Calculated properties

crystal & space group & method & result \\
\hline
BaPdGaAl & R3m & r2SCAN & Vzz at the Al nucleus 3.41 ×10²¹ V/m²; ηQ(Al) 0.00; abs(CQ) for Al 12.1 MHz; highest Al NQR frequency 3.63 MHz \\
ZrPdP & Pnma & r2SCAN & Vzz at the Zr nucleus 1.33 ×10²¹ V/m²; ηQ(Zr) 0.88; abs(CQ) for Zr 5.68 MHz; highest Zr NQR frequency 1.53 MHz; Vzz at the P nucleus 4.58 ×10²¹ V/m²; ηQ(P) 0.31 \\